Simulation summary

| Compound | Space group | Case | Functional | Result |
|---|---|---|---|---|
| Co4Ga3Ge (cobalt gallium germanide) | P4/mmm | +1% strain along the [110] axis, no transverse cell relaxation | GGA-PBEsol | N(E) within ~0.2 eV of EF 0.547 states/eV per atom; spin polarization near the Fermi level 35.64 %; largest local spin magnetic moment μ_spin 0.583 μB; total energy per atom referenced to zero strain 1.006 meV atom⁻¹; tension-positive uniaxial stress 2.842 GPa |
| Ta3Al5 intermetallic | Cmmm | - | r²SCAN | N(E) within ~0.2 eV of EF 0.439 states/eV per atom; VRH shear modulus G 80.58 GPa; Hill-averaged Young's modulus 205.6 GPa; Voigt-Reuss-Hill Poisson ratio ν_VRH 0.276; polycrystalline longitudinal elastic wave velocity vl 5.470 km s⁻¹; speed of sound (shear waves, polycrystal) 3.044 km s⁻¹ |
| Zr2NiZn intermetallic | P4/mmm | - | HSE12s | N(E) within ~0.2 eV of EF 0.941 states/eV per atom; Fermi velocity averaged over the Fermi surface 2.930 10⁵ m/s |
| Hf4Ru intermetallic | I4/m | - | WC | N(E) within ~0.2 eV of EF 1.120 states/eV per atom |
| IrNiSn4 intermetallic | P4/mmm | using the CoNiSn4 cell parameters | HISS | N(E) within ~0.2 eV of EF 0.200 states/eV per atom |
| Nb2Ta2GeSi | P4mm | - | DFT-LDA | N(E) within ~0.2 eV of EF 0.518 states/eV per atom |
| LiMn3S4F2 | P-3m1 | - | rVV10 | N(E) within ~0.2 eV of EF 0.386 states/eV per atom; spin polarization near the Fermi level 65.20 %; VRH shear modulus G 18.10 GPa; Hill-averaged Young's modulus 48.09 GPa; elastic constant C11 107.8 GPa; elastic constant C12 61.96 GPa |
| famatinite Cu3SbS4 | I-42m | - | r2SCAN+SOC | N(E) within ~0.2 eV of EF 0.150 states/eV per atom |
| ZrHf2Se4Te2 | P3m1 | - | r2SCAN+D3(BJ) | N(E) within ~0.2 eV of EF 0.139 states/eV per atom |
| MoPt | P4/mmm | - | HSE | N(E) within ~0.2 eV of EF 0.680 states/eV per atom; Fermi velocity averaged over the Fermi surface 5.130 10⁵ m/s |
| TaSiGe | P4/nmm | - | MS2 | N(E) within ~0.2 eV of EF 0.403 states/eV per atom |
| rhodium aluminide (RhAl) | P2/m | - | r²SCAN | N(E) within ~0.2 eV of EF 0.539 states/eV per atom; ħω_p (directional average) 4.843 eV; direction-averaged resistivity scaling figure of merit (ρ0λ) 11.32 10⁻¹⁶ Ω m² |
| AuInSe2 (gold indium selenide) | R3m | - | WC | N(E) within ~0.2 eV of EF 0.307 states/eV per atom; Fermi velocity averaged over the Fermi surface 3.684 10⁵ m/s |
| Y4MgZn | P4/mmm | - | OFR2 | N(E) within ~0.2 eV of EF 1.359 states/eV per atom |
| RhNiCu2 intermetallic | Fm-3m | - | r²SCAN | N(E) within ~0.2 eV of EF 1.180 states/eV per atom; Fermi velocity averaged over the Fermi surface 2.149 10⁵ m/s; spin polarization near the Fermi level -74.44 %; largest local spin magnetic moment μ_spin 0.718 μB; ħω_p (directional average) 4.986 eV; direction-averaged resistivity scaling figure of merit (ρ0λ) 8.199 10⁻¹⁶ Ω m² |
| TiTa2Mo intermetallic | F-43m | using the TiV2Mo cell parameters | rSCAN | N(E) within ~0.2 eV of EF 1.162 states/eV per atom; Fermi velocity averaged over the Fermi surface 5.604 10⁵ m/s |